First-principles data

Crystal	Symmetry	System	Theory	Result
MgY2Cu	P4mm	on the lattice of MgY2Ag	AM05	total magnetic moment per atom 0.01 μB/atom
NiSiO3 (nickel metasilicate)	R-3	-0.75% uniaxial strain along [0001]	rigid-ion Morse (force field)	V/N 9.1 Å3/atom